Computed values

Within r2SCAN+rVV10, the band of the Si-O stretch of OH bonded to Si (the lower in wavenumber of 2 such; one mode per cell) at the reacting site after the step O-H* + O-Hf(OH)3* → (O)2Hf(OH)2* + H2O (earlier: HfCl4 binds at O-H and loses Cl as HCl, then H2O replaces the grafted group's Cl with OH, releasing HCl (three times)) on OH-terminated amorphous SiO₂ (4.1 OH nm⁻²) (cell area 1.5 nm²) (remark: not checked against measurements; one small patch, and a learned potential made the glass; the product may have lower forms) is found to have a surface-normal component of the infrared intensity per cell of 34 km/mol.